{"compound": "Li5Sn2", "space_group": "R-3m", "method": "GGA-PBE", "ΔH_f [eV/atom]": -0.41, "experiment": "formation enthalpy = -282 kJ/mol (δ)"}
{"compound": "HgZnO2(110)", "space_group": "Cmmm", "system": "18.3 Å film", "method": "PBE+D4", "remark": "doubtful: the gap is so narrow that the bands may be crossed or inverted", "calculated energy gap [eV]": 0.02}
{"compound": "CdAl2", "system": "(100) film, about 7 Å thick ({110} on the underlying cubic axes), with Zn for the outermost Cd", "method": "GGA-PBE", "E_vac − E_F [eV]": 4.18}
{"compound": "potassium(110)", "space_group": "Im-3m", "system": "11.1 Å film", "method": "GGA-PBE", "surface energy γ [J/m^2]": 0.10, "experiment": "K (bcc, Im-3m): mean surface energy = 0.149 J/m²"}